Computed values

Crystal & System & Method & Remark & Orders of magnitude in uptake-rate ratio, oxidized Co over SiO$_2$, at 150 °C & Orders of magnitude in uptake-rate ratio, oxidized Co over SiO$_2$, at 250 °C & Orders of magnitude in uptake-rate ratio, oxidized Co over SiO$_2$, at 350 °C \\
\hline
wurtzite CoO(0001) with 5.7 bridging OH per nm² (a model of cobalt's native oxide) versus amorphous SiO2 with 4.1 OH per nm² & initial uptake of Mo(CO)6 with no inhibitor, precursor gas at 10 Pa & transition-state theory on r2SCAN+rVV10 (no better than guessing on published processes) & this method missed its lab check on sticking probabilities; first steps on ideal surfaces, not a film's selectivity; one patch of a glass that a learned potential made; the slab has a lower form; this approach missed its lab check on selectivity & 1.4 & 1.0 & 0.8 \\